With DD-PBE0 on HSE06 geometries, we obtain for a tungsten substitutional on indium neighboring a magnesium substitutional on zinc in IGZO in P2/m, No. 10 (Ga and Zn ordered in rows, charge +2, spin 1/2, on the In site with 6 O at a mean 2.19 Å, about C1 symmetry, nucleus: Mg with 5 O at 1.95 to 2.18 Å, part of the defect, 3.6 Å from the atom with the most spin) (remark: sensitive to the k-mesh; the isotropic part lacks core polarization) an isotropic hyperfine constant a(²⁵Mg) of -0.15 MHz and a ²⁵Mg axial hyperfine parameter b (A∥ = a + 2b) of -0.09 MHz. Calculations on a magnesium substitutional on boron in h-boron nitride (charge +1, S = 1, close to C₃ᵥ site symmetry, experimental lattice parameters) with PBEsol on HSE06 geometries yield a summed spin population Σρ(B) of 0.09 electrons, a summed spin population Σρ(Mg) of 0.01 electrons and a summed spin population Σρ(N) of 1.90 electrons. Calculations on an O atom (neighbours In at 2.11 Å (which has 6 O), In at 2.13 Å (6 O), In at 2.20 Å (5 O), In at 2.35 Å (6 O); 2.3 Å from the defect) at an O vacancy (charge +2; the missing O was bonded to 4 In; nearest metals In at 2.1 Å, In at 2.3 Å, In at 2.6 Å, In at 2.7 Å and In at 3.3 Å) in amorphous In2O3 (1 eV broadening, energy scale calibrated to ZnO's measured peak) with LAK with a full core hole on r2SCAN geometries (remark: not checked against measurements; a learned potential made the glass) yield an O K-edge XANES peak height (absolute cross section, peak 1 of 4) of 1.09 Mb, an O K-edge absorption cross section at the 2nd of 4 peaks of 0.58 Mb, an O K-edge absorption cross section at the 3rd of 4 peaks of 0.64 Mb and an O K-edge XAS peak cross-section (peak 4 of 4) of 0.45 Mb. With HISS, we obtain for O interstitial near the amorphous HfO2/amorphous In3GaZn2O8 interface (0.3 Å into the amorphous In3GaZn2O8 from interface 2, bonded to 1 Hf + 1 In + 1 O at charge 0, bonded to 2 Hf + 1 In at charge -2, Fermi level at the VBM of amorphous In3GaZn2O8, against O2 molecules) (remark: one site in one model; its depth differs with its charge; not checked against measurements) an E_f (q = -2) of 6.15 eV. Calculations on the dissociation of adsorbed Al(N(CH3)2)2I into adsorbed Al(N(CH3)2)2 and adsorbed I on Al-terminated D0₂₃-ZrAl3(110) with rev-vdW-DF2 yield an aluminum-iodine distance in the activated complex (bond being broken) of 3.41 Å, a modulus of the imaginary harmonic frequency of the transition structure on a rigid slab of 45 1/cm, a net adsorbate charge at the transition state from Bader analysis of -1.36 e and a ZPVE correction to the forward barrier height of -0.02 eV. With DFT-LDA, we obtain for an anatase TiO2 supercell of 12 formula units containing 4 V substituted for Ti and 1 Ti vacancy (space group P1, fully optimized lattice, most stable atomic arrangement found) (remark: not checked against measurements) a calculated bandgap of 1.8 eV. With LAK on r2SCAN geometries, we obtain for a Ga atom (bonded to 4 O; 1.79 Å from the defect) at an O vacancy (charge +2; the missing O was bonded to 3 Ga; nearest metals Ga at 1.8 Å, Ga at 2.3 Å, Ga at 2.4 Å, Ga at 2.5 Å and In at 3.5 Å) in amorphous In-Ga oxide (In:Ga = 1:5) (remark: such values missed their lab check; a learned potential made the glass) a NQCC C_Q for Ga-71 of 7.9 MHz. With PW6B95-D3(BJ)//ωB97X-D3(BJ), we obtain for the product complex of the gas-phase protolysis Sc(Me-amd)3 + HI → Sc(Me-amd)2I + HMe-amd (singlet; HMe-amd: N,N'-dimethylacetamidine, Me-amd: N,N'-dimethylacetamidinate) (remark: not checked against measurements) a H(298 K) − ΣH(free reactants, 298 K) of -154.2 kJ mol⁻¹. Calculations on Pt on W's site in amorphous W36Si14N50 (mean over sites) with DFT (r2SCAN) (remark: not checked against measurements; a learned potential made the glass; other atoms move most in some hops; some hops don't start from their lowest state; only 2 sites gave a value; sites were chosen for an easy hop of the host's atom) yield a ΔE‡ for the hop into a neighboring W vacancy of 1.06 eV. With HSE06 on r2SCAN+rVV10 geometries, we obtain for the antipolar Pbca phase of HfO2 with Sc substituted on 6.25% of the cation sites and 1.56% of the O sites vacant for charge compensation (εxx = εyy = +1% referred to the polar phase's (111) plane, this phase's own lowest-energy orientation, one SQS realization, Hf30Sc2O63) (remark: not checked against measurements) an energy relative to the polar orthorhombic Pca2_1 film of -3.9 meV per formula unit. With RPBE on r2SCAN+rVV10 geometries, we obtain for a shorted capacitor of polar (Pca21) HfO2 (001) between Si-ended MoSi2(001) electrodes (8 cation planes thick, tetragonal MoSi2 strained to fit the film, abrupt single-domain model, polarization counted from cubic fluorite, polarized from bottom to top, with one O moved from the film's outermost layer into the electrode at the bottom interface, one per 52 Å², neutral cell) (remark: the same calculation in r2SCAN+rVV10 missed its lab check) a reaction energy for oxygen transfer from the film into the electrode of 3.63 eV. Calculations on the etch step (*Ge)3Ge(CH3) + H2O(g) → (*Ge)2Ge(CH3)(OH) + *GeH (H2O breaking the Ge-Ge back bond) on (111)-oriented germanium in which every top surface atom carries one H atom (periodic slab with a lateral area of 1.25 nm²) with r2SCAN+rVV10 yield a Ge–O distance of the newly created bond at the product geometry of 1.82 Å and a Ge–H distance of the newly created bond at the product geometry of 1.54 Å. Calculations on a tantalum substitutional on hafnium neighboring a strontium substitutional on hafnium in monoclinic hafnium oxide in P21/c, No. 14 (most stable configuration of each charge state) with DD-r2SCAN (remark: its two charges lie on unlike sites or axes; not checked against measurements) yield an ε(0/-) − Ev of 1.39 eV, a ∂(ε(0/-1) − E_VBM)/∂P of 7 meV/GPa and a pressure coefficient of the (0/-1) transition level relative to the conduction band, as depth below the CBM of 1 meV/GPa. Calculations on a chromium substitutional on aluminum in wurtzite aluminum nitride (charge +2, spin 1/2, about Cs symmetry, nucleus: Al with 4 N at 1.86 to 1.99 Å, 3.11 Å from the atom with the most spin, mean of 4 alike) with PBEsol on HSE06 geometries (remark: the isotropic part lacks core polarization) yield a ²⁷Al Fermi contact coupling A_iso of 15.3 MHz and a ²⁷Al dipolar hyperfine coupling b (A∥ = a_iso + 2b) of 1.56 MHz. Calculations on supported Re_5 cluster on bare β-phase Mo2N(001) (lowest-energy non-flat-lying structure) with DFT (PBEsol) yield a shortest Re-Re distance in the cluster of 2.43 Å, a d_min(N_surf) of 2.03 Å, a cluster charge by Bader (QTAIM) partitioning of -0.30 e, a net Hirshfeld spin moment of the cluster of 0.0 μB and an adhesion energy relative to the free cluster frozen in its supported geometry (positive = bound) of 15.99 eV. Calculations on interstitial Mn in Ta2AlC in P63/mmc with RPBE on r2SCAN geometries (remark: not checked against measurements) yield a solution energy of Mn relative to bulk Mn of 1.92 eV.